DFT results

| crystal | symmetry | functional | remark | alloy formation enthalpy from the Cmmm parent compounds PbSn3Te4 and PbSn3Se4 [meV atom⁻¹] |
|---|---|---|---|---|
| PbSn3Te2Se2 | Cmmm, orthorhombic | Hartree-Fock | doubtful: it includes the strain energy of another functional's geometry | 43.52 |